Simulation summary

## CaTiGeO₅ (No. 15), substitutional Ga impurity at the Ge site, 1 out of 4
SOGGA results
total spin moment per cell: 1 Bohr magnetons
maximum spin magnetic moment on a single atom: 0.218 Bohr magnetons

## Sc₂GeTe (No. 160)
PET-OMAD-S (machine-learned potential) results
Hill-averaged shear modulus GH: 34.51 GPa
modulus of elasticity (Hill average): 88.87 GPa
elastic constant C11: 109.8 GPa
elastic constant C12: 38.84 GPa
elastic constant C13: 57.52 GPa
elastic constant C33: 101.0 GPa

## intermetallic Ag₃Sn (No. 194), (0001) slab, 7.1 Å thick
WC results
remark: doubtful: the k-mesh, or the interpolation on it, may be too coarse
electron work function: 4.4 eV

## intermetallic Ba₂PtPdGa₆ (No. 166)
HSE06 results
remark: doubtful: it includes the strain energy of another functional's geometry
formation enthalpy: -0.7 eV per atom

## Mo₃VSe₃Te₅ (No. 156), neutral vanadium-on-Mo antisite defect (site 2 of 3), 36 atoms per supercell, pure elements as reference
SevenNet-0 (machine-learned potential) results
remark: doubtful: it includes the strain energy of another functional's geometry
E_f: 0.0 eV

## intermetallic CaMg₄Au₂ (No. 136), (001) slab, 8.9 Å thick
r²SCAN results
average distance from each atom to its closest neighbor: 2.768 angstrom
slab thickness between the outermost nuclei: 6.636 angstrom
min. internuclear distance: 2.668 angstrom

## Zn₂SnSeS₃ (No. 8)
PBEsol results
theoretical band gap Eg: 0.8 eV

## Sc₃ZrO (scandium zirconium oxide) (No. 8)
PBEsol results
electronic DOS in a window of about ±0.4 eV centered on the Fermi energy: 1.076 states/eV per atom
Hill-averaged shear modulus GH: 48.52 GPa
modulus of elasticity (Hill average): 123.5 GPa
Poisson's ratio νH in the Hill approximation: 0.273
longitudinal sound velocity vl (polycrystalline): 5.968 km s⁻¹
transverse sound velocity vt of the polycrystalline aggregate: 3.337 km s⁻¹

## intermetallic UNi₂ (No. 194), (101̄0) slab, 8.4 Å thick
PBEsol results
net magnetization: 0.5 μ_B/atom

## W (Pm-3n)
LAK results
electronic DOS in a window of about ±0.4 eV centered on the Fermi energy: 0.348 states/eV per atom

## ordered TiTa₀.₅Nb₀.₅C (No. 156), neutral Nb self-interstitial, 48 atoms per supercell, pure elements as reference
PBEsol results
E_f: 3.5 eV

## intermetallic Co₄Pd₃ (No. 71), (100) slab, 6.5 Å thick
LDA results
remark: doubtful: it includes the strain energy of another functional's geometry
surface energy per unit area: 2.7 J/m^2

## scheelite-type KReO₄, neutral missing Re atom, cell size N_atoms = 24
rMS-RPBEl results
total spin moment per cell: 3 Bohr magnetons
maximum spin magnetic moment on a single atom: 0.671 Bohr magnetons

## ordered BiOBr₀.₅I₀.₅, neutral missing Bi atom (site 1 of 2) in a sheet, cell size N_atoms = 24
PBEsol results
remark: doubtful
electron work function: 7.2 eV

## Hf₃VC₂As₂ (No. 156), neutral missing As atom (next to 6 Hf), 32 atoms per supercell, pure elements as reference
PET-OMAD-S (machine-learned potential) results
E_f: 2.5 eV

## intermetallic SrCoGa₅ (No. 123), substitutional Ge impurity at the Ga site (12-fold site), 1 out of 20
LDA results
electronic DOS in a window of about ±0.4 eV centered on the Fermi energy: 0.410 states/eV per atom

## intermetallic ZrTaIr₂ (No. 123), substitutional Au impurity at the Ir site, 1 out of 16
vdW-DF2 results
electronic DOS in a window of about ±0.4 eV centered on the Fermi energy: 0.774 states/eV per atom

## intermetallic Nb₆VPt (No. 139), neutral Nb-on-Pt antisite defect, 32 atoms per supercell, pure elements as reference
SevenNet-l3i5 (machine-learned potential) results
E_f: 1.5 eV

## SrAgVTe₃ (strontium silver vanadium telluride) (No. 11), (001) slab, 9.4 Å thick
r²SCAN results
average distance from each atom to its closest neighbor: 2.837 angstrom
slab thickness between the outermost nuclei: 7.219 angstrom
min. internuclear distance: 2.687 angstrom

## CaGeP₂O₈ (No. 15), substitutional Bi impurity at the Ge site, 1 out of 4
EV93 results
total spin moment per cell: 1.006 Bohr magnetons
maximum spin magnetic moment on a single atom: 0.243 Bohr magnetons

## intermetallic CrIr₂Rh (No. 123), neutral Ir-on-Cr antisite defect, 32 atoms per supercell, pure elements as reference
r²SCAN results
E_f: 1.0 eV

## CaCu₂As₂ (calcium copper arsenide) (No. 164), (112̄0) slab, 4.0 Å thick
r²SCAN results
theoretical band gap Eg: 0.0 eV

## intermetallic MnSn (No. 191), (101̄1) slab, 7.4 Å thick
r²SCAN results
net magnetization: 1.8 μ_B/atom

## BaGa4Al3 (P4/mmm), Sn substituting for Al (8-fold site), 1 in 12
PBEsol results
electronic DOS in a window of about ±0.4 eV centered on the Fermi energy: 0.294 states/eV per atom

## LaZnRhGe2 (I-4m2), (100) surface, 4.2 Å film
HSE06 results
remark: doubtful: it includes the strain energy of another functional's geometry
surface energy per unit area: 1.2 J/m^2

## intermetallic Pt₃Ni₂Au (No. 123), (110) slab, 5.8 Å thick
r²SCAN results
net magnetization: 0.5 μ_B/atom

## ordered Cd₀.₂Zn₀.₈Se₀.₄Te₀.₆ (No. 8), neutral missing Se atom (next to 1 Cd and 3 Zn), 30 atoms per supercell, pure elements as reference
HSE06 results
remark: doubtful: it includes the strain energy of another functional's geometry
E_f: 3.2 eV

## intermetallic MnGaAl₂ (No. 139), (100) slab, 3.7 Å thick
r²SCAN results
remark: doubtful: the cell's symmetry or starting geometry may have kept it from a lower structure
electron work function: 3.8 eV

## U₂RhC₂ (uranium rhodium carbide) (No. 139)
r²SCAN results
electronic DOS in a window of about ±0.2 eV centered on the Fermi energy: 0.767 states/eV per atom
spin polarization ratio near the Fermi energy: 72.87 %
maximum spin magnetic moment on a single atom: 1.458 Bohr magnetons

## intermetallic Co₂Ga₂Sn (No. 164), (0001) slab, 4.9 Å thick
HSE06 results
remark: doubtful
electron work function: 4.7 eV

## Na4MgSiGeSe6 (P1)
r²SCAN results
directionally averaged hole effective mass (harmonic mean): 1.156 m0
energy relative to the composition-weighted average of Na₄MgSi₂Se₆ and Na₄MgGe₂Se₆ in their C2 forms: -1.644 meV atom⁻¹

## LiGaMn₂O₆ (lithium gallium manganese oxide) (No. 146), substitutional N impurity at the O site (site 1 of 2), 16.7% N doping
N12 results
total spin moment per cell: 5 Bohr magnetons
maximum spin magnetic moment on a single atom: 2.594 Bohr magnetons